trigonal Ca3FeMn2O9 [No. 156] by GGA-PBEsol → magnetic moment per atom 0.3 μB/atom
trigonal C6Ta3Ti2W [No. 164] by r²SCAN → a 3.117 Å, unit cell dimension c 15.23 Å, calculated density 11.59 g/cm3, mean distance to the closest neighbouring atom 2.194 Å
monoclinic O3P2 [No. 11] by vdW-DF2 (remark: doubtful) → mh* (harmonic average over directions) 2.901 m_e
rhombohedral C5Hf2Nb2W [No. 160] by vdW-DF-cx → DOS near EF (about ±0.2 eV) 0.269 states/eV per atom
triclinic C6H14As4O4Te2 [No. 2] by r2SCAN0 → computed lowest direct bandgap 2.300 eV
monoclinic AgIn6Ni4Pd [No. 10] by BEEF-vdW → cell volume per atom 20 Å³ per atom
Ag3LaGa2O6 [C2/m], +1% uniaxial strain along [100] by GGA-PBEsol → ΔE vs. the undeformed cell 0.595 meV per atom, applied uniaxial stress (σ > 0 for tension) 1.382 GPa
monoclinic Cl4Cu2Mg [No. 5] by PET-OMat-S+D3(BJ) (machine-learned potential) → cell volume per atom 21 Å³ per atom
Cr2MoSe4Te2 [P3m1] by r²SCAN (remark: not the ground state; doubtful: it includes the strain energy of another functional's geometry) → ΔEf -0.3 eV per atom
orthorhombic Ba3CuFe2O8 [No. 47] by GGA-PBEsol → DOS near EF (about ±0.4 eV) 0.254 states/eV per atom, spin polarization near EF -27.08 %, maximum local spin moment 2.836 μ_B
trigonal S6Se4Sn3V2 [No. 156] by r2SCAN+rVV10 → cell volume per atom 22 Å³ per atom
CdO [P3m1] by LDA → computed Eg 0.0 eV [measured: CdO (Fm-3m): optical gap 2.5 eV]
orthorhombic Co3Mo2Rh3 [No. 38] by TM → DOS near EF (about ±0.2 eV) 0.633 states/eV per atom, spin polarization near EF -3.97 %, maximum local spin moment 0.863 μ_B
tetragonal Cu2ZnZr5 [No. 139] by PET-OMat-S (machine-learned potential) → arithmetic mean of the Voigt and Reuss shear moduli 38.62 GPa, VRH Young's modulus 102.3 GPa, second-order elastic constant C11 137.2 GPa, second-order elastic constant C12 72.30 GPa, second-order elastic constant C13 78.08 GPa, second-order elastic constant C33 140.2 GPa
orthorhombic Ag2PtSr [No. 63] by r2SCAN+SOC → DOS near EF (about ±0.2 eV) 0.324 states/eV per atom
monoclinic ordered Cd0.25Hg0.75Ge0.5Si0.5P2 [No. 5] by PET-OMAD-S (machine-learned potential) → ΔEf 0.0 eV per atom
CaIn2Sb [P4/mmm] by LDA → DOS near EF (about ±0.2 eV) 0.434 states/eV per atom
C3S8 [P-1] by PET-OMat-S+D3(BJ) (machine-learned potential) → minimum optical phonon frequency ω_min at the Γ point (imaginary modes negative) 33.66 cm-1
monoclinic C18H8N4O2 [No. 14] by MACE-MPA-0+D3(BJ) (machine-learned potential) (remark: doubtful: it relaxed to a cell whose proportions differ from the given one's by over 8%) → minimum optical phonon frequency ω_min at the Γ point (imaginary modes negative) 26.60 cm-1
hexagonal Al3AuHf3Rh2 [No. 189] by HSE → computed Eg 0.0 eV
orthorhombic CGeSn [No. 46] by r²SCAN → calculated density 6.287 g/cm3, mean distance to the closest neighbouring atom 2.028 Å, a 2.738 Å, cell length b 6.068 Å, unit cell dimension c 12.93 Å, average distance from the Sn site to the atoms in its nearest-neighbour shell 2.487 Å
trigonal ordered Fr2KI0.5Cl2.5 [No. 164] by HSE → cell volume per atom 44 Å³ per atom
cubic ClFH8P2 [No. 216] by HSE → ΔEf -0.3 eV per atom
orthorhombic Ni2Pd3PtSi3 [No. 38] by PET-OMat-S (machine-learned potential) (remark: without LO-TO splitting) → ω_max(Γ) 382 cm-1